Calculated properties

Compound & Space group & Case & Method & Remark & Result \\
\hline
ZnSe (zinc selenide) & - & defect pair of a N substitutional on Se and H in an interstitial position, charge 0, atom: Se with 4 Zn at 2.37 to 2.49 Å, 3.5 Å from the defect & PBEsol ΔSCF on r²SCAN geometries & such values missed their lab check, which had only other elements & binding-energy shift of the Se 3d photoemission peak from its position in the defect-free material 0.20 eV \\
a-In-Zn-O (cation ratio In:Zn = 1:5) & - & O atom (bonded to 1 In and 3 Zn; 2.97 Å from the defect) at an O vacancy holding two H (charge +2; as one H on metal and a hydroxyl; the missing O was bonded to 4 Zn; nearest metals Zn at 1.7 Å, Zn at 2.0 Å, Zn at 2.2 Å, Zn at 2.6 Å and In at 3.1 Å) & DFT-r2SCAN & not checked against measurements; a learned potential made the glass; includes a lasting rearrangement of the glass; without the cell's charged background, about 0.2 eV higher per unit of positive charge; with the core hole its sign may differ & O 1s BE shift (initial state only) vs. mean O BE of the defect-free film 0.25 eV; initial-state O 1s core-level shift (CLS) from the same atom's binding energy in the pristine structure -0.01 eV \\
AlN (aluminum nitride) & - & defect pair of a Si substitutional on Al and a N vacancy defect, net magnetization 1 μB (q = +3), 0 μB (q = +2), metastable geometry for q = +3 & DFT-HSE06 & one charge is never the lowest (negative U); the pair isn't bound at some charges & generalised configuration coordinate offset ΔQ between the +3 and +2 charge states 2.71 amu^½ Å; ΔR_max between charge states +3 and +2 0.39 Å \\
bare Rh(111) surface & - & ordered monolayer of the phosphonic acid C10H6F17O3P (R-PO(OH)2 → RPO3* + H2, R = 1H,1H,2H,2H-perfluorodecyl) & BEEF-vdW on rev-vdW-DF2 geometries & not checked against measurements; a small difference, which magnifies errors & reaction energy per additional molecule as coverage goes from 2.30 to 2.68 nm⁻² (negative if favourable) -1.9 eV; reaction energy per additional molecule as coverage goes from 2.68 to 3.22 nm⁻² (negative if favourable) -1.4 eV \\
hydroxylated wurtzite ZnO(0001), with 5.6 bridging OH per nm² & - & surface O atom (bonded to H and 2 Zn; accepting an H bond from O; 0.1 Å above the adsorbate-free surface's top heavy atom; one of 2 alike) beside intact adsorbed Hf(NMe2)4, coverage 0.92 per nm² & r²SCAN+rVV10 & the slab has an unscreened polarization field; a bond of the surface opens & O–H bond length 0.96 Å; smallest bonded O–Zn distance 2.03 Å; longest O-Zn bond distance 2.06 Å; H···acceptor distance of the hydrogen bond accepted from O 2.28 Å \\
amorphous InGaZnO4 generated with a cooling rate of 3 K/ps & - & random O atom, defect-free & r²SCAN with half a core hole & such values missed their lab check; a learned potential made the glass & O K-edge XAS centroid (528–548 eV, 1 eV broadening, calibrated to the measured ZnO peak, averaged over the 4 O sites bonded to 1 In, 1 Ga and 2 Zn) 538.80 eV; centroid of the O K-edge X-ray absorption spectrum from 528 to 548 eV, broadened by 1 eV, aligned to the experimental peak of ZnO and averaged over the 3 O sites coordinated by 1 In and 3 Zn 538.74 eV \\
Zn_Sn–V_S complex in free-standing monolayer 1T-SnS2 & - & - & DFT-HSE06 & a lower bound, as the guest's own compounds aren't counted; not checked against measurements & formation energy E_f of the neutral defect in the Sn-rich limit, relative to hcp Zn 0.38 eV; formation energy E_f of the neutral defect in the S-rich limit, relative to hcp Zn -0.30 eV \\
Co(iPr-dad)2 adsorbed on Si-terminated CoSi2(111) precovered with 5.4 Cl per nm² & - & 1.49 nm² cell, iPr-dad: 1,4-diisopropyl-1,4-diazabutadiene & rev-vdW-DF2 & - & sum of net atomic Bader charges over the adsorbate 0.83 e; Δφ on adsorption -1.32 eV; highest harmonic vibrational frequency of the adsorbate 3106 1/cm \\
V2AlC (vanadium aluminum carbide) & #194 & Cl at a vacancy trap on the V sublattice, Cl adjacent to 3 V, after one Al hops from its regular site into the V vacancy & DFT-r2SCAN & not checked against measurements & interstitial Cl–vacancy binding energy without zero-point correction (positive = attractive) 3.54 eV; E_b of interstitial Cl to the vacancy (with ZPE, E_b > 0 for attraction) 3.55 eV \\
SrZrO3 (perovskite, 8 f.u. cell, 1 Y in place of Zr, 1 F in place of O) & - & minimum-energy configuration among those sampled, fully optimized, P1 symmetry, a ≤ b ≤ c in pseudocubic notation & PBEsol on r²SCAN+rVV10 geometries & not checked against measurements & average strontium Born charge along a 2.47 e; site-averaged b-axis Born effective charge of strontium 2.49 e; average dynamical effective charge of strontium in the c direction 2.49 e; average zirconium Born charge along a 5.69 e; site-averaged b-axis Born effective charge of zirconium 5.84 e; average dynamical effective charge of zirconium in the c direction 5.80 e \\
F diffusion along the coincidence interface of Cu(111) with Ru(0001) & - & matched at 13:12 surface cells, rotated by 16.1°, Ru strained by -2.7% and -2.7% & RPBE & the same calculation in r2SCAN missed its lab check; an idealized interface & Q ∥ [-101] (incl. any defect formation) 1.10 eV; Q ∥ [1-21] (incl. any defect formation) 1.10 eV; minimum activation energy over directions, referenced to bulk diffusion 0.07 eV; ΔQ + E_seg for the direction of lowest activation energy, with ΔQ = Q_gb − Q_bulk -0.32 eV \\
gaseous YS & - & name: yttrium monosulfide & binary-encounter-Bethe (BEB) theory on G0W0 levels//ωB97X-D3(BJ) & not checked against measurements & electron-impact total ionization cross section (TICS) at 50 eV 11.8 Å²; electron-impact total ionization cross section (TICS) at 70 eV 11.3 Å²; electron-impact total ionization cross section (TICS) at 100 eV 10.2 Å²; electron-impact total ionization cross section (TICS) at 200 eV 7.32 Å²; electron-impact total ionization cross section (TICS) at 500 eV 4.01 Å²; electron-impact total ionization cross section (TICS) at 1000 eV 2.36 Å² \\
RuAl (ruthenium aluminide) & #221 & Ir diffusion by exchange with a vacancy, on the Ru sublattice, in a pair with one Ru vacancy & PBEsol on r²SCAN geometries & not checked against measurements & vacancy–solute binding energy, positive for attraction 0.04 eV \\
aqueous [Ru(C2H4NO2)(OH)3(H2O)] & - & octahedral, triplet, ligand bound by 1 amine N and 1 carboxyl O; ligand, in any protonation state: glycinate & B3LYP-D4/C-PCM with no outer waters & - & d(O–H) of the most positively charged hydrogen 0.973 Å; vibrational ZPE 359.0 kJ/mol; co-ordination number of the ruthenium centre 6 \\
In-Ga-Zn oxide (amorphous, 10:1:1 metal atomic ratio) & - & In atom (neighbours O at 2.06, 2.07, 2.20 and 2.24 Å; nearest metal In at 2.98 Å; 1.99 Å from the defect) at an O vacancy holding one H (charge 0; as H on metal; the missing O was bonded to 4 In; nearest metals In at 1.9 Å, In at 2.0 Å, In at 2.5 Å, In at 2.9 Å and In at 4.1 Å) & HSE06 on r²SCAN geometries & not checked against measurements; a learned potential made the glass; it may ionize in a larger cell; this method's Ga and In couplings were 30 to 70% too small in two measured radicals; the isotropic part lacks core polarization; this form is never the stable one in HSE06 & ¹¹⁵In Fermi contact hyperfine coupling 1754 MHz; ¹¹⁵In A-tensor principal value (smallest by absolute value) 1696 MHz; middle eigenvalue of the In-115 hyperfine matrix (ordered by magnitude) 1706 MHz; ¹¹⁵In HFCC (largest-magnitude principal component) 1862 MHz \\
α-cristobalite SiO2(101) surface with 4.9 single silanol groups per nm² & - & band of the O-H stretch of weakly hydrogen-bonded OH bonded to Si (the higher in wavenumber of 2 such; one mode per cell) at the reacting site before the step O-SiMe3* + AlMe2(OiPr) → O-AlMe(OiPr)* + SiMe4 (earlier: SiMe3(NMe2) binds at O-H and loses NMe2 as HNMe2), in-plane cell area of 1.6 nm² & DFT-PBEsol & not checked against measurements & integrated IR absorption intensity per cell, polarised along the surface normal 0.6 km/mol \\
In-Ga-Zn oxide (amorphous, 3:1:1 metal atomic ratio) & - & Ga atom (with a share of the trapped electrons; neighbours O at 1.87, 1.87 and 1.93 Å; nearest metal In at 2.65 Å; 3.41 Å from the defect) at interstitial H (charge -1; as a hydroxyl; nearest metals Ga at 2.4 Å, In at 2.5 Å, In at 2.6 Å, Ga at 2.9 Å and In at 3.1 Å) & LAK on r²SCAN geometries & such values missed their lab check; a learned potential made the glass; it may ionize in a larger cell; metals trap two of the electrons, and in HSE06 such forms are almost never as stable as charge +1; includes a lasting rearrangement of the glass; the sign means little, as η is near 1 & ⁷¹Ga quadrupole coupling constant (C_Q) 14.7 MHz; EFG asymmetry parameter η 0.90 \\
layered hexagonal (held flat) ZnO with S on 2.08% of the anion sites & - & variable-cell relaxation to zero stress, Zn48O47S supercell & r²SCAN+rVV10 & - & volume per cation site 22.72 Å3; c/a 1.309 \\
Ta(NtBu)(NEt2)3 adsorbed on bare rutile TiO2(110) & - & molecularly adsorbed at 0.65 per nm² & HSE06-D3//r²SCAN+rVV10 & not checked against measurements; depends on the slab's thickness; at best metastable, as a reacted form is lower in r2SCAN+rVV10 & binding energy to the surface (negative if bound) -1.85 eV \\
zinc-blende SiGe & - & defect pair of a B substitutional on Ge and O in an interstitial position, an ordered alloy, charge -1, Cs symmetry, local vibrational mode: the 11th highest of 11, in a phonon gap & DFT-r2SCAN & its lab check passed, but had no case like this & ν_harm(¹⁸O) − ν_harm(¹⁶O) for isotopic substitution of the defect O -2.2 1/cm; ¹¹B→¹⁰B isotope shift of the harmonic frequency for the defect's B atom 1.3 1/cm; change in harmonic wavenumber when one silicon-28 atom 1.59 Å from the defect's oxygen is replaced by silicon-30 -2.6 1/cm \\
ferroelectric orthorhombic hafnium oxide & - & defect pair of a Ti substitutional on Hf and an O vacancy defect, charge -2, spin 1, on the O site with 4 Hf at a mean 2.18 Å, about C1 symmetry, nucleus: O with 3 Hf at 2.03 to 2.13 Å, 3.18 Å from the atom with the most spin & DD-PBE0 on HSE06 geometries & the electron may be partly the host's own & Fermi contact hyperfine coupling a_iso of ¹⁷O -3.90 MHz; ¹⁷O anisotropic HFCC A_aniso (A∥ = A_iso + 2A_aniso) -1.04 MHz; eQV_zz/h at the ¹⁷O nucleus 1.56 MHz; spin-up minus spin-down electron count in the atom's Voronoi cell 0.022 electrons \\
SiH(CH3)2(a) → Si(CH3)2(a) + H(a) on the Pt(111) facet & - & - & r²SCAN+rVV10//rev-vdW-DF2 & not checked against measurements & reaction energy relative to isolated adsorbed species, without coadsorbate interactions -1.30 eV \\
the third transition state in the aqueous cleavage of the Hf-O bond of Hf(OSiH3)2(OH)-OSiH3 (a cluster model of a silicate of Hf) by HF with H3O⁺ & - & 3 further explicit waters, etchant at 1 mol/L, its parts already together, a path on which the metal first binds the new group; at this point: Hf-O breaks & B3LYP-D4/C-PCM & - & hafnium–oxygen separation along the bond to the leaving group 2.998 Å; magnitude of the unstable-mode frequency 77 1/cm \\
initially bare Au(100), after adsorbing 3.0 S per nm² & - & removal of one surface atom as Au(g), 1.34 nm² cell & RPBE//r²SCAN+rVV10 & not checked against measurements; an upper bound & E_removal (easiest site found, any ligands from the surface) 2.44 eV \\
N dopant at the O site of amorphous Ga-Zn-O with cation ratio Ga:Zn = 1:1 & - & - & HISS & a learned potential made the glass; not checked against measurements, and a related check on crystals missed; a single hole may be bound too weakly & standard deviation of the (+1/0) charge transition level over sites 0.47 eV; standard deviation of the (0/-1) charge transition level over sites 0.30 eV; σ[ε(+1/0) − E_V] over sites 0.41 eV; σ[ε(0/-1) − E_V] over sites 0.33 eV \\
(100) surface of HfF4 & - & reaction Hf(NH2)2* + 2 F* → Hf vacancy + HfF2(NH2)2(g) at a top Hf atom (originally bonded to 6 F), surface area of 1.52 nm² per cell & HSE06-D3(BJ)//r²SCAN+rVV10 & not checked against measurements & energy change on desorption of the etch product 4.04 eV \\
interstitial O near the interface of amorphous HfO2 on amorphous Al2O3 & - & 4.4 Å into the amorphous HfO2 from interface 2, bonded to 1 Hf + 2 O at charge +2, bonded to 3 Hf at charge -2 & DFT-r2SCAN & one site in one model; a metastable level in HSE06; the glass itself may hold the carrier; not converged with the cell's size; the same calculation in HSE06 missed its lab check & (0/-1) charge transition level above the VBM of amorphous HfO2 0.82 eV; (-1/-2) charge transition level above the VBM of amorphous HfO2 0.04 eV \\
GaN (gallium nitride) & - & Rh in an interstitial position, charge +2, spin 1/2, about Cs symmetry, nucleus: Ga with 4 N at 1.82 to 2.11 Å and 1 Rh at 2.30 Å, 2.3 Å from the atom with the most spin, mean of 2 alike & DD-PBE0 on HSE06 geometries & the isotropic part lacks core polarization & isotropic hyperfine parameter a(⁶⁹Ga) -41.0 MHz; axial hyperfine coupling constant b of ⁶⁹Ga (with A∥ = a + 2b) 2.53 MHz \\
gas-phase abstraction Rh(MeCp)(chd) + O → Rh(cyclo[CH2CHCHCHCHCH])(MeCp) + OH & - & chd: 1,3-cyclohexadiene & PBE0-D3(BJ)//ωB97X-D3(BJ) & the same calculation in ωB97M-V missed its lab check on activation energies; the saddle lies below the separated products & transition-state enthalpy relative to the separated reactants at 298 K for the triplet pathway -161.9 kJ/mol \\
amorphous In-Ga-Zn oxide (In:Ga:Zn = 2:1:3) & - & O atom (neighbours Zn at 1.97 Å (which has 4 O), In at 2.10 Å (5 O), In at 2.13 Å (6 O), Zn at 2.19 Å (5 O)), defect-free, quenched sample 6, 1 eV broadening, energy scale calibrated to ZnO's measured peak & LAK with a full core hole on r²SCAN geometries & such values missed their lab check; a learned potential made the glass & oxygen K-edge XAS onset (0.25 Mb cross-section threshold) 531.96 eV; center of mass of the O K-edge XAS spectrum between 528 and 548 eV 538.20 eV; O K-edge XAS peak position (1st of 3 peaks) 534.1 eV; O K-edge XAS peak position (peak 2 of 3) 537.6 eV; oxygen K-edge NEXAFS peak position (3rd peak out of 3) 545.2 eV \\
amorphous Al2O3 film with TaN(001) top and bottom electrodes and 4.8 × 10¹⁴ cm⁻² of extra oxygen & - & O atom (bonded to 3 Al at 1.79 to 1.97 Å; 2.6 Å from the defect's centre; 3.8 Å into the amorphous Al2O3 from the electrode's outer plane) at F on O's site (2.1 Å into the amorphous Al2O3 from the electrode's outer plane) in a stack & r²SCAN ΔSCF & atoms' shifts narrowly missed their lab check; one small model of the interface; the stack has a lower, rebuilt form & O 1s core-level shift (CLS) referenced to the same atom in the defect-free cell 0.31 eV \\
MgO(100) with each replaced O exchanged for 2 F, 5.7 per nm², starting from the bare surface & - & recoil ejection of F from the surface, F recoil perpendicular to and away from the surface, outermost site, 3 F–Mg surface bonds, cell area 1.41 nm², 0 K & HSE06 on r²SCAN geometries & not checked against measurements & unrelaxed removal energy of neutral F (all atoms fixed) 7.39 eV \\